Simulation summary

Compound  Case  Method  Remark  Nearest-neighbor B-Cu distance (shortest) [angstrom]  Boron solute charge by Bader partitioning [e]  Additional expansion perpendicular to the boundary plane vs. the clean boundary [angstrom]
B at the fcc Cu Σ7 (111) twist GB  interstitial solute, areal density 0.86 nm⁻²  DFT (r2SCAN)  the solute changed the boundary's structure  1.97  -0.23  0.04